Computed values

orthorhombic ScMnAl8 (Amm2) by r2SCAN (remark: the magnetic order is undecided) → net magnetic moment μ 0.00 μB/atom
monoclinic TiN2O6 (P2_1) by r²SCAN+U+rVV10 → net magnetic moment μ 0.00 μB/atom
monoclinic niobyl phosphate (NbO(PO4)) (C2/m) by r2SCAN → net magnetic moment μ 0.00 μB/atom
Ca4NiO5 (P-3m1) by r²SCAN+U → net magnetic moment μ 0.00 μB/atom
orthorhombic B4O3N2 (Fdd2) by r2SCAN → net magnetic moment μ 0.00 μB/atom
orthorhombic Fe3N2S (Imm2) by r2SCAN → net magnetic moment μ 0.00 μB/atom
triclinic ScHf3N5 (P-1) by r²SCAN+rVV10 → net magnetic moment μ 0.00 μB/atom
orthorhombic NiPd2O3 (Cccm) by r²SCAN+U → net magnetic moment μ 0.00 μB/atom
BaFeZnAs2 (P4/nmm) by r2SCAN → net magnetic moment μ 0.00 μB/atom
orthorhombic Sr3VSb3 (Pnma) by r2SCAN → net magnetic moment μ 0.29 μB/atom
orthorhombic Sn2WO4 (Pbam) by r²SCAN+rVV10 → net magnetic moment μ 0.00 μB/atom
orthorhombic Cu3ScO3 (Pccm) by r2SCAN → net magnetic moment μ 0.00 μB/atom
monoclinic InAlHfO5 (P2/m) by r²SCAN+rVV10 → net magnetic moment μ 0.00 μB/atom
monoclinic MnTcO3 (C2/c) by r²SCAN+U → net magnetic moment μ 0.00 μB/atom
TiSnSe3 (Pnma) by rev-vdW-DF2 → net magnetic moment μ 0.00 μB/atom
hexagonal molybdenum dinitride (MoN2) (P-6m2) by r2SCAN → net magnetic moment μ 0.00 μB/atom
Sc4FePd3Sb4 (P-43m) by r²SCAN+rVV10 → net magnetic moment μ 0.14 μB/atom
orthorhombic MgOs2Zn5 (Amm2) by r2SCAN → net magnetic moment μ 0.00 μB/atom
hexagonal Zn3GaN3 (P6_3/mmc) by r2SCAN → net magnetic moment μ 0.00 μB/atom
monoclinic Y4CoSi2 (Pm) by r2SCAN → net magnetic moment μ 0.17 μB/atom
monoclinic AgNbO4 (P2/c) by r2SCAN → net magnetic moment μ 0.00 μB/atom
tetragonal BeCdSn2As4 (I-42m) by r²SCAN+rVV10 → net magnetic moment μ 0.00 μB/atom
orthorhombic Mn6ZnGeN2 (Pmmn) by r2SCAN → net magnetic moment μ 0.00 μB/atom
rhombohedral FePd2Al4 (R-3m) by r2SCAN → net magnetic moment μ 0.00 μB/atom
SiO2 (Ia-3) by r²SCAN0 → net magnetic moment μ 0.00 μB/atom
rhombohedral Cr2SiOSe4 (R3m) by r²SCAN+rVV10 → net magnetic moment μ 0.15 μB/atom
orthorhombic Ni2Cu3Cd4Zn3 (Amm2) by r²SCAN+rVV10 → net magnetic moment μ 0.00 μB/atom
AlCr2TiN4 (P3m1) by r2SCAN (remark: the magnetic order is undecided) → net magnetic moment μ 0.07 μB/atom
hexagonal Al4GeC2 (P6_3/mmc) by r2SCAN → net magnetic moment μ 0.00 μB/atom
CaMoFe (P21/m) by r2SCAN → net magnetic moment μ 0.00 μB/atom
monoclinic SrSnNbN3 (Cc) by r2SCAN → net magnetic moment μ 0.00 μB/atom
orthorhombic Mn3Co2Ge5 (Cmmm) by r2SCAN (remark: the magnetic order is undecided) → net magnetic moment μ 0.00 μB/atom